## 4H-SiC, Li interstitial (Li_i), in the lowest form on its migration path
r²SCAN results
remark: a rival form or path lies close; not checked against measurements
lowest principal elastic dipole moment at charge +1 and E_F = E_v (positive sign: defect expands the lattice): 3.9 eV
P_2 (principal elastic dipole components ordered P_1 ≤ P_2 ≤ P_3, positive = expansive), q = +1, E_F = E_VBM: 8.5 eV
P_max(q = +1, E_F = E_VBM), largest eigenvalue of the elastic dipole tensor (positive = expansion): 8.5 eV